{"formula": "rhombohedral ZrSnSe₃", "sg": "R3̄", "xc": "r2SCAN+rVV10", "modulus of elasticity in shear [GPa]": 16, "elastic modulus [GPa]": 44}
{"formula": "Y3Se4", "sg": "Cmmm", "xc": "DFT (r2SCAN)", "modulus of elasticity in shear [GPa]": 38, "elastic modulus [GPa]": 94}
{"formula": "triclinic Cu₉Be₄AuSi₄B₂S₂₀", "sg": "P1", "xc": "DFT (r2SCAN)", "modulus of elasticity in shear [GPa]": 48, "elastic modulus [GPa]": 123}
{"formula": "rhombohedral W₃S₄", "sg": "R3̄", "xc": "DFT (r2SCAN)", "modulus of elasticity in shear [GPa]": 30, "elastic modulus [GPa]": 79}
{"formula": "monoclinic Ba₃MgTe₂S₃", "sg": "P2₁", "xc": "r2SCAN+rVV10", "modulus of elasticity in shear [GPa]": 13, "elastic modulus [GPa]": 31}
{"formula": "Nb2BC", "sg": "Cmcm", "xc": "DFT (r2SCAN)", "modulus of elasticity in shear [GPa]": 171, "elastic modulus [GPa]": 424}
{"formula": "monoclinic PtAuInBi", "sg": "P2₁/m", "xc": "DFT (r2SCAN)", "modulus of elasticity in shear [GPa]": 27, "elastic modulus [GPa]": 73}
{"formula": "cubic boron phosphide", "experimental value": "shear modulus 136 GPa, Young's modulus 324 GPa", "xc": "r2SCAN+rVV10", "modulus of elasticity in shear [GPa]": 174, "elastic modulus [GPa]": 390}
{"formula": "trigonal GaSCl", "sg": "P3m1", "xc": "r2SCAN+rVV10", "modulus of elasticity in shear [GPa]": 16, "elastic modulus [GPa]": 41}
{"formula": "trigonal Ca₄MgAl₁₀C₁₀", "sg": "P3̄m1", "xc": "DFT (r2SCAN)", "modulus of elasticity in shear [GPa]": 113, "elastic modulus [GPa]": 264}
{"formula": "trigonal HgB₂S₂", "sg": "P3̄m1", "xc": "r2SCAN+rVV10", "modulus of elasticity in shear [GPa]": 28, "elastic modulus [GPa]": 71}
{"formula": "triclinic Cs₂TlNiO₃", "sg": "P1̄", "xc": "r2SCAN+U", "modulus of elasticity in shear [GPa]": 12, "elastic modulus [GPa]": 32}
{"formula": "TiNb2C3", "sg": "I41/amd", "xc": "DFT (r2SCAN)", "modulus of elasticity in shear [GPa]": 216, "elastic modulus [GPa]": 523}
{"formula": "cubic CsBaTaWO₆", "sg": "F4̄3m", "xc": "DFT (r2SCAN)", "modulus of elasticity in shear [GPa]": 116, "elastic modulus [GPa]": 289}
{"formula": "cubic beryllium chromite", "sg": "Fd3̄m", "xc": "r2SCAN+U", "modulus of elasticity in shear [GPa]": 126, "elastic modulus [GPa]": 315}
{"formula": "orthorhombic Pt₂TiO₆", "sg": "Pnma", "xc": "r2SCAN+U", "modulus of elasticity in shear [GPa]": 55, "elastic modulus [GPa]": 142}
{"formula": "monoclinic bismuth iodate sulfate", "sg": "P2₁/c", "xc": "r2SCAN+rVV10", "modulus of elasticity in shear [GPa]": 19, "elastic modulus [GPa]": 50}
{"formula": "monoclinic Tl₂PbBiIn₃S₈", "sg": "C2/m", "xc": "DFT (r2SCAN)", "modulus of elasticity in shear [GPa]": 25, "elastic modulus [GPa]": 64}
{"formula": "tetragonal Cu₃GaTe₄", "sg": "I4̄2m", "xc": "r2SCAN+rVV10", "modulus of elasticity in shear [GPa]": 15, "elastic modulus [GPa]": 41}
{"formula": "Ti8C3N5", "sg": "R-3m", "xc": "DFT (r2SCAN)", "modulus of elasticity in shear [GPa]": 207, "elastic modulus [GPa]": 499}
{"formula": "π-tin selenide", "experimental value": "SnSe (α, Pnma): shear modulus 16 GPa, Young's modulus 39 GPa", "xc": "DFT (r2SCAN)", "modulus of elasticity in shear [GPa]": 12, "elastic modulus [GPa]": 31}
{"formula": "tetragonal Cs₂SnCl₄", "sg": "I4/mmm", "xc": "r2SCAN+rVV10", "modulus of elasticity in shear [GPa]": 7, "elastic modulus [GPa]": 20}
{"formula": "trigonal NaSc(SeO₃)₂", "sg": "P3̄", "xc": "r2SCAN+rVV10", "modulus of elasticity in shear [GPa]": 22, "elastic modulus [GPa]": 53}
{"formula": "NdCrGeO5", "sg": "Pbam", "xc": "DFT (r2SCAN)", "modulus of elasticity in shear [GPa]": 87, "elastic modulus [GPa]": 225}